Simulation summary

Compound  Space group  Theory  E_mix (ref. In₂O₃ and Y₂O₃, both Pbcn) [meV atom⁻¹]
Y₅In₃O₁₂ (yttrium indium oxide)  P1  r2SCAN  2.379